DFT results

Within HSE06 + SOC, holes in W2MoS6 (P3m1) is found to have a maximum power factor divided by relaxation time at room temperature of 4.9 ×10¹⁰ W/(m K² s), a maximum power factor divided by relaxation time at 600 K of 14 ×10¹⁰ W/(m K² s) and a maximum power factor divided by relaxation time at 900 K of 24 ×10¹⁰ W/(m K² s).
Hole carriers in triclinic NbYSrBaO₆ (P1̄, #2) was studied in HSE06 + SOC, where its maximum power factor divided by relaxation time at 900 K equals 39 ×10¹⁰ W/(m K² s).
Within HSE06 + SOC, hole carriers in tetragonal Ti₂Pt₂InSb (titanium platinum indium antimonide) (I4̄2d, #122) is found to have a maximum power factor divided by relaxation time at room temperature of 13 ×10¹⁰ W/(m K² s), a maximum power factor divided by relaxation time at 600 K of 27 ×10¹⁰ W/(m K² s) and a maximum power factor divided by relaxation time at 900 K of 32 ×10¹⁰ W/(m K² s).
Within HSE06 + SOC, hole carriers in trigonal TiLaSbO₆ (P312, #149) (remark: The holes are so heavy that they may hop rather than move in bands, which the calculation assumes) is found to have a maximum power factor divided by relaxation time at room temperature of 19 ×10¹⁰ W/(m K² s), a maximum power factor divided by relaxation time at 600 K of 26 ×10¹⁰ W/(m K² s) and a maximum power factor divided by relaxation time at 900 K of 29 ×10¹⁰ W/(m K² s).
Hole carriers in orthorhombic CdCu₂GeSe₂S₂ (Fmm2, #42) was studied in HSE06 + SOC, where its maximum power factor divided by relaxation time at room temperature with a Seebeck coefficient magnitude of at least 100 μV/K equals 12 ×10¹⁰ W/(m K² s).
Hole carriers in cubic Zn₂Ge₃O₈ (P4₃32, #212) was studied in r²SCAN + SOC, where its maximum power factor divided by relaxation time at room temperature equals 16 ×10¹⁰ W/(m K² s), its maximum power factor divided by relaxation time at 600 K equals 17 ×10¹⁰ W/(m K² s) and its maximum power factor divided by relaxation time at 900 K equals 16 ×10¹⁰ W/(m K² s).
Mobile electrons in antipolar orthorhombic ZrO₂ was studied in r²SCAN + SOC, where its maximum power factor divided by relaxation time at 900 K equals 28 ×10¹⁰ W/(m K² s).
Hole carriers in triclinic Ba₃Ga₄O₉ (barium gallium oxide) (P1̄, #2) was studied in r²SCAN + SOC (remark: The holes are so heavy that they may hop rather than move in bands, which the calculation assumes), where its maximum power factor divided by relaxation time at room temperature equals 4.2 ×10¹⁰ W/(m K² s), its maximum power factor divided by relaxation time at 600 K equals 5.5 ×10¹⁰ W/(m K² s) and its maximum power factor divided by relaxation time at 900 K equals 5.8 ×10¹⁰ W/(m K² s).
Hole carriers in monoclinic InTeSe₃ (P2₁/m, #11) was studied in HSE06 + SOC, where its maximum power factor divided by relaxation time at 600 K equals 6.2 ×10¹⁰ W/(m K² s) and its maximum power factor divided by relaxation time at 900 K equals 8.7 ×10¹⁰ W/(m K² s).
Within HSE06 + SOC, hole carriers in BZT (Ta₂ZnBa₃O₉) is found to have a maximum power factor divided by relaxation time at room temperature of 40 ×10¹⁰ W/(m K² s), a maximum power factor divided by relaxation time at 600 K of 63 ×10¹⁰ W/(m K² s) and a maximum power factor divided by relaxation time at 900 K of 68 ×10¹⁰ W/(m K² s).
Hole carriers in monoclinic SrGa₂O₄ (strontium gallium oxide) (P2₁/c, #14) was studied in r²SCAN + SOC (remark: The holes are so heavy that they may hop rather than move in bands, which the calculation assumes), where its maximum power factor divided by relaxation time at 900 K equals 4.8 ×10¹⁰ W/(m K² s).
Hole carriers in monoclinic YTa₃N₆ (yttrium tantalum nitride) (P2₁/m, #11) was studied in r²SCAN + SOC (remark: The undoped crystal's own electrons and holes change the coefficient by 10 μV/K or more up to 10¹⁹ per cm³ at 900 K, and the second set's often at heavier doping and lower temperature too. Those values hang on the gap, and on giving electrons and holes the same relaxation time. r2SCAN usually makes a gap too narrow. HSE06 gives these bands a gap of 1.29 eV), where its maximum power factor divided by relaxation time at room temperature with a Seebeck coefficient magnitude of at least 100 μV/K equals 8.8 ×10¹⁰ W/(m K² s).